Computed values

With DFT-r2SCAN, we obtain for monoclinic Ni<sub>4</sub>Fe<sub>4</sub>Ge<sub>3</sub>O<sub>16</sub> (Pm, monoclinic) a formation energy of -1.56 eV/atom.
With DFT-r2SCAN, we obtain for Ce2Ni2Zn (Immm) a formation energy of -0.32 eV/atom.
Calculations on monoclinic AsN<sub>4</sub>S<sub>4</sub>F<sub>5</sub> (P2<sub>1</sub>/m, monoclinic) with r²SCAN+D4 yield a formation energy of -0.72 eV/atom.
With r²SCAN+rVV10, we obtain for NaHgCl3 (I4mm) a formation energy of -1.30 eV/atom.
With DFT-HSE06, we obtain for trigonal LaHfSbO<sub>6</sub> (P312, trigonal) a formation energy of -2.80 eV/atom.
With DFT-PBE, we obtain for Cs4RbMnS4 (I222) a formation energy of -0.98 eV/atom.
Calculations on tetragonal K<sub>2</sub>CoPdF<sub>6</sub> (P4/mmm, tetragonal) with r²SCAN+U yield a formation energy of -2.40 eV/atom.
With DFT-PBE, we obtain for LuPd2Si (Pnma) a formation energy of -0.96 eV/atom.
Calculations on ZnCo(OH)4 (Cm) with r²SCAN+rVV10 yield a formation energy of -1.18 eV/atom.
With DFT-r2SCAN, we obtain for orthorhombic La<sub>2</sub>NiMn<sub>5</sub>O<sub>12</sub> (Immm, orthorhombic) a formation energy of -2.39 eV/atom.
Calculations on rhombohedral RbNa<sub>2</sub>ScF<sub>6</sub> (R3c, rhombohedral) with DFT-r2SCAN yield a formation energy of -3.52 eV/atom.
Calculations on monoclinic LuSCl (P2<sub>1</sub>/c, monoclinic) with DFT-r2SCAN yield a formation energy of -2.40 eV/atom.
With DFT-r2SCAN, we obtain for orthorhombic UNpFeB<sub>6</sub> (Pbam, orthorhombic) a formation energy of -0.51 eV/atom.
With r²SCAN+rVV10, we obtain for TlAlCrF7 (Cmcm) a formation energy of -3.21 eV/atom.
With r²SCAN+rVV10, we obtain for CsSbBSe3 (C2/m) a formation energy of -0.56 eV/atom.
With DFT-r2SCAN, we obtain for tetragonal Sr<sub>5</sub>Ni<sub>2</sub>O<sub>4</sub>Cl<sub>6</sub> (I4/mmm, tetragonal) a formation energy of -2.45 eV/atom.